Calculated properties

formula & space group & theory & remark & result \\
\hline
SrNiF$_{6}$ & R-3 & PBEsol & - & lowest optical phonon at the zone centre (negative if imaginary) 98.69 cm⁻¹; mean electronic relative permittivity 3.033; long-wavelength refractive index (mean over directions) 1.742 \\
AgCuMn$_{2}$O$_{4}$ & P-6m2 & AM05+SOC & not the ground state & density of states within about 0.2 eV of the Fermi level 0.475 states/eV per atom; largest spin moment on one atom 3.664 μB; largest orbital moment on one atom, in size 0.008 μB \\